Simulation summary

O-site F in double perovskite TaScSr₂O₆ (space group P2₁/c, monoclinic) (Wyck. 4e, frac. coords [0.2, 0.01, 0.26]) was studied in r²SCAN with HSE06 band edges (remark: further charges may be stable), where its E_ZPL (hole capture, initial charge 0) equals 4.81 eV, its structural relaxation energy after a defect of charge 0 captures a hole equals 0.98 eV, its average vibrational quantum for hole capture by a center of charge 0 equals 83 meV, its lower bound to the Huang-Rhys S factor for hole capture at a centre in charge state 0 equals 11.8, its classical barrier height Eb for nonradiative h⁺ capture at q = 0 equals 3.76 eV and its luminescence peak if a centre of charge 0 captures a hole radiatively equals 3.83 eV.

Hf-site Sr complexed with Hf-site Ta in HfZrO₄ (hafnium zirconate) (space group Pc, monoclinic) (ordered alloy) was studied in DFT-HSE06, where its association energy (Sr_{Hf}²⁻ + Ta_{Hf}¹⁺ → (Sr_{Hf}–Ta_{Hf})¹⁻, > 0 is attractive) equals 0.47 eV, its association energy (Sr_{Hf}²⁻ + Ta_{Hf}⁰ → (Sr_{Hf}–Ta_{Hf})²⁻, > 0 is attractive) equals 0.10 eV and its association energy (Sr_{Hf}²⁻ + Ta_{Hf}¹⁻ → (Sr_{Hf}–Ta_{Hf})³⁻, > 0 is attractive) equals -0.10 eV.